transition-state theory on rev-vdW-DF2//r2SCAN+rVV10 (no better than guessing on published processes) run on pristine Cu(110) compared to a-HfO₂ with a surface OH density of 6.7 per nm², initial uptake of tetrakis(dimethylamido)hafnium after the inhibitor butanethiol (100 Pa; a layer with a one-molecule gap in each cell wherever it stays), precursor partial pressure 10 Pa (remark: this method missed its lab check on sticking probabilities; first steps on ideal surfaces, not a film's selectivity; one patch of a glass that a learned potential made; the limits are for a further step that takes 1 s or no time; this approach missed its lab check on selectivity; uptake on Cu(110) is rough; uptake on HfO2 is rough) finished: lower bound on log10 of the ratio of uptake rates, Cu(110) to HfO₂, at 150 °C = -28.1, lower bound on log10 of the ratio of uptake rates, Cu(110) to HfO₂, at 250 °C = -24.5, upper end of the range of log10(rate on Cu(110) / rate on HfO₂) for uptake at 150 °C = -27.0, upper end of the range of log10(rate on Cu(110) / rate on HfO₂) for uptake at 250 °C = -21.8